formula  symmetry  system  theory  remark  result
Al  Fm-3m  interstitial Br, most stable site, Br next to 4 Al, Br taken from HBr with release of H2  RPBE on rescaled r2SCAN geometries  not checked against measurements; the small cell strains the interstitial, raising its energy  E_sol (no ZPE) 4.97 eV; heat of solution with the ZPE correction calculated in r2SCAN 4.98 eV
boundary diffusion of Sn in hcp Ru along the (10-11)[1-210] symmetric tilt boundary  -  -  RPBE  the same calculation in r2SCAN missed its lab check  ΔE_seg (reference: most stable solute site in bulk Ru, negative = segregation favored) -0.23 eV
α-cristobalite SiO2(101) with 4.9 single Si-OH groups per nm²  -  reaction O-SiMe2Cl* + O3 → O-SiMeCl(OOOMe)* (oxidant's insertion; following O-H* + SiMe2Cl2 → O-SiMe2Cl* + HCl; the grafted Si is bonded to one O of the surface), 1.63 nm² cell  r2SCAN+rVV10  not checked against measurements  adsorption energy before reaction (negative if bound) -0.10 eV; reaction energy relative to the separated reactants -2.86 eV; energy change from the separated reactants to the product, at the best site located -2.92 eV
In on Al's site near the interface of amorphous Al2O3 on amorphous In3GaZn2O8  -  1.1 Å into the amorphous Al2O3 from interface 2, at a site bonded to 4 O  TASK  one site in one model; shallow levels aren't counted  stable charge state q for any EF in the a-In3GaZn2O8 gap 0.00 e
gallium(III) phosphide  -  tin substitutional on phosphorus, charge +1, spin 1, about C3v symmetry, nucleus: Sn with 4 Ga at 2.53 to 2.65 Å, part of the defect and with the most spin  r2SCAN on HSE06 geometries  the ground state is unsure; the isotropic part lacks core polarization  a_iso(¹¹⁹Sn) 410 MHz; anisotropic ¹¹⁹Sn hyperfine coupling constant b (A∥ = a + 2b) 148 MHz
polar orthorhombic (Pca21) HfO2 with Ba on 6.25% of the cation sites and compensating vacancies on 3.12% of the O sites  -  clamped to the polar phase's (001) plane at -2% biaxial strain, in its own lowest orientation, one quasi-random Hf30Ba2O62 cell  GGA-PBEsol  not checked against measurements  energy above the polar Pca2_1 film -21.7 meV per formula unit
(111)-oriented bixbyite Sc2O3 with a clean surface  -  reaction Sc(hfac)3* + 3 H* (on O) → Sc vacancy holding 3 H + Sc(hfac)3(g) at a top Sc atom (originally bonded to 5 O), 1.67 nm² cell  RPBE//r2SCAN+rVV10  not checked against measurements; a state may be metastable; crowded by its periodic images; the last uptake includes an O atom's return to its site  energy to desorb the etch product 0.22 eV
F substituting for O at the (101) twin boundary in monoclinic HfO2  -  most stable site, charge +1, one solute atom per 0.82 nm²  r²SCAN  no finite-size charge correction  shortest F–Hf interatomic distance involving the solute 2.15 angstrom; shortest F–O interatomic distance involving the solute 2.39 angstrom; Bader partial charge of the F impurity atom -0.81 e; site volume of the F solute from Voronoi tessellation 13.6 Å3